## isolated slab with 7 metal-atom layers built from bulk ferroelectric Pca21 Hf0.5Zr0.5O2 in the (010) orientation, c-axis polarization, alternating hafnium and zirconium planes, uncovered surfaces
r²SCAN+rVV10 results
remark: not checked against measurements
surface stress f along the 5.06 Å cell axis (f > 0 for tension): 0.47 N/m
surface stress f_⊥ (perpendicular to the 5.06 Å cell edge, positive for tension): 3.80 N/m
unsigned shear surface stress along the cell's 5.06 Å side: 3.05 N/m